optB88-vdW gives a (11$\bar{2}$0) slab of yttrium rhodium aluminum germanide (YRhAl$_{4}$Ge$_{2}$) [R$\bar{3}$m, no. 166] (6.1 Å thick film) a density of states within about 0.2 eV of the Fermi energy of 0.430 states/eV per atom.
DFT (PBEsol) predicts that La$_{4}$Sc intermetallic [I4/mmm, no. 139] has a density of states within about 0.2 eV of the Fermi energy of 1.537 states/eV per atom, a shear modulus (VRH average) of 21.24 GPa, a modulus of elasticity (Hill average) of 51.69 GPa, a second-order elastic constant C$_{11}$ of 64.24 GPa, a second-order elastic constant C$_{12}$ of 4.18 GPa and a second-order elastic constant C$_{13}$ of 22.68 GPa.
HSEsol predicts that a (101) slab of Y$_{4}$ScAg$_{5}$ intermetallic [P4/mmm, no. 123] (10.3 Å thick film) has a density of states within about 0.2 eV of the Fermi energy of 0.548 states/eV per atom.
MS1 predicts that a (110) slab of Ti$_{2}$ZnAl intermetallic [P4/mmm, no. 123] (7.9 Å thick film) has a density of states within about 0.2 eV of the Fermi energy of 1.123 states/eV per atom.
DFT (r2SCAN) predicts that the (11-20) surface of AuSnBi [P3m1] (10.5 Å film) has a density of states within about 0.2 eV of the Fermi energy of 0.403 states/eV per atom.
DFT (r2SCAN) gives a (100) slab of zirconium palladium hydride (Zr$_{2}$PdH$_{2}$) [I4/mmm, no. 139] (7.9 Å thick film) a density of states within about 0.2 eV of the Fermi energy of 0.746 states/eV per atom.
DFT (r2SCAN) gives Pd4Au [Immm] a density of states within about 0.2 eV of the Fermi energy of 1.721 states/eV per atom.
r²SCAN+SOC gives PtPb$_{2}$ intermetallic [I4/mcm, no. 140] a density of states within about 0.2 eV of the Fermi energy of 0.523 states/eV per atom.
DFT (r2SCAN) predicts that Rh$_{4}$CoNi$_{5}$ intermetallic [C2/m, no. 12] has a density of states within about 0.2 eV of the Fermi energy of 0.897 states/eV per atom, a spin polarization near the Fermi level of -50.77 % and a largest single-site spin moment (m$_{max}$) of 2.193 Bohr magnetons.
r²SCAN+D3(BJ) predicts that a (100) slab of CePdAl$_{3}$ intermetallic [I4mm, no. 107] (6.4 Å thick film) has a density of states within about 0.2 eV of the Fermi energy of 1.694 states/eV per atom.
hybrid DFT (HSE06) gives the (10-10) surface of In2PSb [P-3m1] (3.4 Å film) (remark: doubtful) a density of states within about 0.2 eV of the Fermi energy of 0.249 states/eV per atom.
hybrid DFT (HSE06) gives Hf$_{5}$MnFe$_{4}$ intermetallic [P4/mmm, no. 123] (remark: doubtful: the run may have ended in a false, metastable or unconverged electronic or spin state) a density of states within about 0.2 eV of the Fermi energy of 0.179 states/eV per atom, a spin polarization near the Fermi level of -35.39 % and a largest single-site spin moment (m$_{max}$) of 1.055 Bohr magnetons.